[r²SCAN+rVV10] α-cristobalite SiO2(101) surface with a single-silanol density of 4.9 nm⁻², reaction O-SiMe3* + NH3 → O-H* + SiMe3(NH2) (inhibitor's displacement; following O-H* + SiMe3(NMe2) → O-SiMe3* + HNMe2; the grafted Si is bonded to one O of the surface), 1.63 nm² surface cell: H-O distance at the transition state (a bond that the reaction forms) = 2.19 Å, Si-N distance at the transition state (a bond that the reaction forms) = 1.90 Å, Si-O distance at the transition state (a bond that the reaction breaks) = 2.27 Å, H-N distance at the transition state (a bond that the reaction breaks) = 1.02 Å, lower bound on the transition state's imaginary frequency = 82 cm-1
[r²SCAN+rVV10] amorphous HfO2 with 6.7 OH per nm², reaction butanal → C4H7O* + H* (as an enolate), 1.19 nm² cell (remark: one patch of a glass that a learned potential made): H-O distance at the transition state (a bond that the reaction forms) = 1.28 Å, O-Hf distance at the transition state (a bond that the reaction forms) = 2.19 Å, C-H distance at the transition state (a bond that the reaction breaks) = 1.37 Å, lower bound on the transition state's imaginary frequency = 956 cm-1, zero-point correction to the transition-state energy (relative to the separated reactants) = -0.07 eV